Simulation summary

PET-OMAD-S+D3(BJ) (machine-learned potential) gives a sheet of Bi2Sb2S3Te3 (space group Cm) (1 layer) a formation energy of -0.16 eV/atom.

rev-vdW-DF2 predicts that a neutral S vacancy in WHfS2Te2 (space group P-6m2) (24-atom cell, from the pure elements) has a formation energy of 2.53 eV.

DFT-LDA gives Sc2Ge2Se5 (space group P-3m1) a computed smallest direct gap of 0.753 eV.

AM05 predicts that the (010) surface of AuCuIn8 (space group C222) (6.1 Å film) (remark: doubtful: it includes the strain energy of another functional's geometry) has a surface energy of 0.48 J/m2.

DFT (PBEsol) predicts that a neutral P vacancy (site 1 of 2) in Al5P3Sb2 (space group I-4m2) (30-atom cell) has a mean outward shift of the defect site's first shell of neighbours of -0.273 Å and a largest shift of a host atom of 0.441 Å.

AM05 gives a Ta atom occupying a Hf lattice site in hafnium titanium silicide HfTi3Si4 (space group Pm, monoclinic) (1 out of 4) (remark: doubtful: it includes the strain energy of another functional's geometry) a substitution energy of 0.58 eV.

PBE0@PBE gives the (11-20) facet of cadmium zinc telluride CdZnTe2 (space group R3m, rhombohedral) (t_film = 6.6 Å) an electron affinity of 3.10 eV.

WC predicts that the lutetium scandium tantalum oxide LuSc2TaO7 (space group C2221, orthorhombic) (remark: doubtful: it includes the strain energy of another functional's geometry) has a formation energy of -3.60 eV/atom.

DFT (PBEsol) gives Ga2AlInAs2Sb2 (space group Pm, monoclinic) a mean distance from Sb to its 4 nearest neighbours of 2.648 Å.

DFT (r2SCAN) gives a (110)-oriented film of beryllium tin phosphide BeSnP2 (thickness t ≈ 10 Å (ordered-cell indices), Sb substitution at the outermost P sites) an ionization energy of 4.77 eV.

DFT (r2SCAN) predicts that a Pt atom occupying a Ni lattice site (next to 4 Ni and 8 Ru) in Ru-Co-Ni compound Ru3CoNi4 (space group P2/m, monoclinic) (1 out of 16) has a density of states within about 0.4 eV of the Fermi level of 1.143 states/eV per atom, a spin polarisation near the Fermi level of -19.86 %, a net spin moment of the cell of 21.37 μB and a largest spin moment on one atom of 2.116 μB.

DFT (PBEsol) predicts that Al substituting for Zn in Hf2CuZnSi4 (space group P-4m2) (1 in 4) has a substitution energy of -0.06 eV.